DFT results

## Ni₂CdB in C2/m
r²SCAN results
shear modulus G: 58 GPa
elastic modulus (E): 156 GPa

## LiBeN in P2₁/c
GGA-PBE results
shear modulus G: 75 GPa
elastic modulus (E): 180 GPa

## LiGa₂BrCl₆ in Cc
r²SCAN+rVV10 results
shear modulus G: 6.9 GPa
elastic modulus (E): 17 GPa

## TaMo₄Sb₂ in I4/mmm, spin polarization neglected
r²SCAN results
shear modulus G: 46 GPa
elastic modulus (E): 117 GPa

## Ti₃Cd₅B₄ in P6̄m2
r²SCAN results
shear modulus G: 76 GPa
elastic modulus (E): 187 GPa

## CaAgBi in P6₃mc
r²SCAN results
shear modulus G: 26 GPa
elastic modulus (E): 67 GPa

## LaCoNiSi₂ in I4̄m2
r²SCAN results
shear modulus G: 81 GPa
elastic modulus (E): 199 GPa

## Y₂Cu₆Be₁₁ in R3̄m
GGA-PBE results
shear modulus G: 77 GPa
elastic modulus (E): 188 GPa

## CuTeCl in P4₁22
r²SCAN+rVV10 results
shear modulus G: 13 GPa
elastic modulus (E): 35 GPa

## TiFeSi in P6̄2m
r²SCAN results
shear modulus G: 99.5 GPa
elastic modulus (E): 247 GPa

## fergusonite yttrium niobate
r²SCAN results
shear modulus G: 63.2 GPa
elastic modulus (E): 166 GPa

## W₃Ru₄SnB₂ in P4/mbm
GGA-PBE results
shear modulus G: 98 GPa
elastic modulus (E): 263 GPa

## VMo₂N₃ in P6₃mc
r²SCAN results
shear modulus G: 252 GPa
elastic modulus (E): 615 GPa

## MoO3 in Ama2
r²SCAN+rVV10 results
shear modulus G: 50 GPa
elastic modulus (E): 119 GPa

## RbGa25Ge23Te24 in R3
r²SCAN+rVV10 results
shear modulus G: 9 GPa
elastic modulus (E): 24 GPa

## Na₂PbO₃ (sodium plumbate) in C2/c
r²SCAN results
shear modulus G: 55.7 GPa
elastic modulus (E): 137 GPa